Calculated properties

When cubic U3ReO12 (space group Im-3m, No. 229) is calculated with hybrid DFT (HSE06) (remark: doubtful: it includes the strain energy of another functional's geometry), the energy of mixing ΔE_mix (reference states: UO3 and ReO3, both in space group Pm-3m) is 95.83 meV/atom.